According to DFT (r2SCAN), Ti2Y2LiO5S2 in Immm has a magnetic-moment-induced volume change ΔV/V of 0.20 % and a unit-cell deformation ΣM between spin-polarised and non-spin-polarised structures of 0.06 %.